Calculated properties

Within rMS-RPBEl, Ti2WAl2 (space group C2/m) (+2.4% biaxial strain in the (001) plane, other dimensions held) is found to have a calculated energy gap of 0.00 eV.

Within HSE06+D3, C10H10Br4N2Pt (space group No. 12) (shear strain of +3% between the [001] and [010] directions) is found to have an average nearest-neighbor distance of 1.346 Å, a d_min(H–first shell) of 1.030 Å and a longest H–neighbour distance in the first coordination sphere of 1.082 Å.

HgCd3STe3 (space group R3m) (on the lattice of HgZn3STe3) was studied in DFT-HSE06, where its calculated lowest direct band-gap energy E_dir equals 0.717 eV.

Within DFT-PBEsol, Li5AgS4 (space group No. 12) is found to have a calculated lowest direct band-gap energy E_dir of 0.880 eV.